Mo(110), with half a layer of O in threefold hollows (2×1), surface Mo atom (bonded to H, O and 10 Mo; 1.2 Å below the adsorbate-free surface's top heavy atom) beside reacted H2S (split into SH (on Mo) and H (on Mo)), coverage 0.89 per nm² / PBEsol ΔSCF on r2SCAN+rVV10 geometries (remark: other products may be lower) / Mo 3d5/2 XPS peak position on a Fermi-referenced binding-energy scale calibrated with one measured line: 228.01 eV / Mo 3d5/2 relative binding energy (substrate line set to zero): 0.12 eV